Task: estimate the DD-RSH-CAM result for Bi on Se's site in α-GeSe (space group Pnma) (remark: a further charge may be stable; this method missed its lab check).
Answer: lowest stable charge state -1 e

Q: What does DD-RSH-CAM give for a P interstitial (Pᵢ) in Si₂CN₄ (silicon carbodiimide nitride) (space group Aea2, no. 41) (remark: a lower state may be missing; a further charge may be stable; the carriers may be the host's own; a charge may not be stable; this method missed its lab check)?
A: The lowest stable charge state is -3 e.

Q: What does DD-RSH-CAM give for a C interstitial (Cᵢ) in baddeleyite (zirconium dioxide) (remark: a lower state may be missing; this method missed its lab check)?
A: The lowest stable charge state is -2 e.

Q: What does DD-RSH-CAM give for an Ag interstitial (Agᵢ) in rutile magnesium fluoride (remark: a lower state may be missing; a further charge may be stable; the guest may have taken a host atom's site; this method missed its lab check)?
A: The lowest stable charge state is -1 e.

Q: What does DD-RSH-CAM give for substitutional erbium on the boron site in cubic boron arsenide?
A: The lowest stable charge state is 0.00 e.

Q: What does DD-RSH-CAM give for Be on Ga's site in α-Ga2O3 (space group R-3c) (remark: this method missed its lab check)?
A: The lowest stable charge state is -1 e.

Q: What does r2SCAN with HSE06 band edges give for interstitial Pt in zinc-blende AlP (space group F-43m) (remark: a lower state may be missing)?
A: The lowest stable charge state is 0.00 e.

Task: estimate the HSE06 result for a Pb dopant on an Al site (Pb_Al) in magnesium aluminate spinel (space group Fd-3m, no. 227) (remark: a charge may not be stable; a further charge may be stable; this method missed its lab check).
Answer: lowest stable charge state -2 e